Simulation summary

crystal; symmetry; case; functional; remark; result
HCl adsorbed on Si(111), with one OH on each top Si atom; -; coverage 0.87 per nm², intact; ωB97M-V//r2SCAN+rVV10; "not checked against measurements; partly dissociated, with a bond stretched by over 18%; an idealized termination"; binding energy to the surface (negative if bound) -0.38 eV
outward migration of boron at Ir(111); -; B_sub → B_ads at 1.7 atoms nm⁻², minimum-energy sites, subsurface site taken within the first 2.15 Å; rev-vdW-DF2; not checked against measurements; prefactor of the rate constant at 300 °C 9.6e+12 s⁻¹
tungstenite (S2W); P63/mmc, No. 194; Ag-on-W substitution (Ag_W); HSE; "a less sure level; less sure for a partly filled d or f shell"; "transition level ε(0/-) measured from the VBM 0.45 eV; transition level ε(0/-) measured down from the CBM 1.14 eV"
Si0.5Ge0.5(100)-(2×1) surface, each dimer atom capped by one H; -; "etch step (*Ge)2Ge(OH)2 + H2O(g) → (*Ge)Ge(OH)3 + *GeH (H2O breaking the Ge-Ge back bond; once the site has reacted with 1 H2O), 1.22 nm^2 surface supercell"; r2SCAN+rVV10; one random arrangement of the alloy; "equilibrium length of the newly formed Ge-O bond in the optimized product structure 1.79 Å; equilibrium length of the newly formed Ge-H bond in the optimized product structure 1.53 Å"
thermal ALD of Al3Ta on Al-terminated Al3Ta(110) using Ta(CH3O)5 followed by AlH3(N(CH3)3); -; doses: 10 Pa for 2 s then 100 Pa for 10 s, with 5 s purges; a mean-field microkinetic model on r2SCAN+rVV10//rev-vdW-DF2 (worse than guessing on published processes); "this model missed its lab check; the model has no sink for the precursor's carbon, so any that stays limits growth; some by-products' volatility is assumed; saturation is unsure, as dense layers rebuild the surface; no growth of Al3Ta, with solid Al2O3 favoured; that may be false, as this functional puts deposition too far uphill"; "net Al atom uptake per ALD cycle at 100 °C 0.00 atoms/nm²; net Ta atom uptake per ALD cycle at 100 °C 0.00 atoms/nm²"
free-standing (001) slab of polar orthorhombic (Pca21) Hf0.5Zr0.5O2 with 6 cation layers; -; polar axis along c, alternating Hf/Zr layers, uptake of 1 HCl per 26 Å² on each face, face polarity labels taken from the as-cut slab; r2SCAN+rVV10; "not checked against measurements; the film left that phase as it relaxed, and what it became depends on the search; rough, as the bare film leaves this phase"; ΔE_ads per HCl vs. the bare slab (exothermic if negative) -1.708 eV
V3CP; Cmcm; r2SCAN structure, axes a < c < b; LAK; -; "G/A (ballistic) across (001) 0.758 ×10¹⁵ S/m²; G/A (ballistic) across (100) 0.672 ×10¹⁵ S/m²; G/A (ballistic) across (010) 0.449 ×10¹⁵ S/m²; G/A (ballistic) across (110) 0.652 ×10¹⁵ S/m²; G/A (ballistic) across (101) 0.710 ×10¹⁵ S/m²; G/A (ballistic) across (011) 0.675 ×10¹⁵ S/m²"
amorphous InGaZnO4 (6.9 OH/nm²); -; etch step *Zn + *OH + HBr(g) → *Zn-Br + H2O(g) (HBr turning OH into H2O, with its Br going to Zn), 1.16 nm^2 surface supercell; RPBE//r2SCAN+rVV10; "not checked against measurements; one patch of a glass that a learned potential made; the surface is metastable, as it has a lower form"; "E_rxn, isolated reactants to isolated products -0.84 eV; reaction energy from the separated reactants to the adsorbed products, before desorption -0.26 eV; energy to desorb the gaseous product -0.58 eV"
Ag grain-boundary diffusion in fcc Cu along the Σ5 (210)[001] symmetric tilt boundary; -; -; GGA-PBEsol; the same calculation in r2SCAN missed its lab check; "migration energy of the Ag–vacancy pair on Cu sites along [001] 1.14 eV; migration energy of the Ag–vacancy pair on Cu sites along [1-20] 1.14 eV; diffusion barrier of the Ag interstitial or interstitialcy along [001] 1.34 eV; diffusion barrier of the Ag interstitial or interstitialcy along [1-20] 1.49 eV"
amorphous InGaZnO_x (In/Ga/Zn molar ratio 5/1/6); -; "O atom (neighbours Ga at 1.88 Å (which has 5 O), Zn at 2.00 Å (4 O), In at 2.12 Å (6 O); 2.57 Å from the defect) at an O vacancy holding two H (charge +1; as two H on metals; the missing O was bonded to 4 Zn; nearest metals Zn at 1.8 Å, Zn at 1.9 Å, Zn at 1.9 Å, Zn at 2.1 Å and Ga at 3.5 Å)"; LAK on r2SCAN geometries; "a learned potential made the glass; the structure isn't a minimum in HSE06; this form is never the stable one in HSE06"; "isotropic hyperfine interaction constant of the ¹⁷O nucleus -18.3 MHz; ¹⁷O HFC tensor principal value of least magnitude -7.1 MHz; ¹⁷O HFC tensor principal value of intermediate magnitude -7.3 MHz; ¹⁷O hyperfine principal value (largest in magnitude) -40.6 MHz"
Mg-Zr co-doped wurtzite AlN with 16.7% Mg and 16.7% Zr on the cation sites; -; σ = 0, single SQS configuration, Al32Mg8Zr8N48; r2SCAN+rVV10; -; "mass density ρ 3.709 g/cc; ω_eff,⊥ of the polar phonons (⊥ c) 600 cm⁻¹; effective polar phonon frequency along the c axis 489 cm⁻¹"
gas-phase reaction RhCp(cod) + H2 → RhH(cod) + CpH; -; cod: 1,5-cyclooctadiene; ωB97M(2)//PBE0-D3(BJ); not checked against measurements; enthalpy change of the reaction at 298 K 240.4 kJ mol⁻¹